DFT results

SnTe2 (space group P63mc)
functional: r2SCAN+D3(BJ)
unit-cell edge length a: 4.149 Å
cell length c: 12.78 Å